crystal	space group	method	remark	enthalpy of mixing ΔH_mix from the Fddd end members CrSi₂ and WSi₂ [meV per atom]
CrW₃Si₈	C222	r2SCAN	doubtful: the cell and its end members may not have kept one structure	14.47
CrWSi₄	F222	r2SCAN	doubtful: the cell and its end members may not have kept one structure	28.81